crystal	space group	case	functional	remark	result
WMoSe2STe	-	ultrathin sheet	r²SCAN	doubtful	ionisation energy 5.79 eV
tetragonal sodium iridium oxide Na4IrO4(001)	I4/m	film thickness 9.4 Å	r2SCAN+rVV10	-	work function φ 3.35 eV
In6Al4As8SbP	P1	-	r2SCAN+D3(BJ)	doubtful: it includes the strain energy of another functional's geometry	excess enthalpy over a mechanical mixture of Cm In3Al2As4Sb and Cm In3Al2As4P 1.734 meV/atom
B1 CsF(110)	-	film thickness 8.5 Å	PET-MAD-S 1.6 (machine-learned potential)	-	surface energy 0.30 J/m^2
MoFeCo2P2	P-62m	neutral N interstitial, 36-atom cell	PBE	-	maximum atomic displacement in the host lattice 0.870 Å
tetragonal Cs2SnBrCl5(100)	I4mm	film thickness 3.7 Å	r²SCAN	-	electron affinity χ 3.84 eV
tetragonal rubidium iron arsenide RbFe2As2(101)	I4/mmm	film thickness 3.6 Å	PBEsol	-	work function φ 4.23 eV
φ-AgIn2	I4/mcm	-	PBE	doubtful	density of electronic states g(E) within roughly 0.4 eV on either side of the Fermi level 0.418 states/eV per atom
Zn4SiGe3N8	P1	-	LDA	-	calculated density 5.961 g/cm³; mean nearest-neighbour (NN) spacing 1.852 Å; unit-cell parameter a 5.108 Å; b 5.354 Å; lattice constant c 6.311 Å; average distance d_avg from Ge to the 4 nearest atoms 1.849 Å
cubic Na-Ag compound NaAg2	Fd-3m	neutral hydrogen in an interstitial position (H_i), 24-atom cell, Na-rich growth conditions	LAK	doubtful: it includes the strain energy of another functional's geometry	formation energy E_f 0.60 eV
3R-MoSSe	-	ultrathin sheet, 3-layer	HSE06@PBE	-	calculated minimum direct band gap 1.219 eV
tetragonal potassium indium telluride KInTe2	I4/mcm	lead-for-indium substitution (PbIn), sublattice concentration 1/8	r²SCAN	doubtful: the moment doesn't fit the electron count, so bands are partly filled on this k-mesh	total magnetization of the cell 0.545 μ_B; largest atomic spin magnetic moment 0.063 μ_B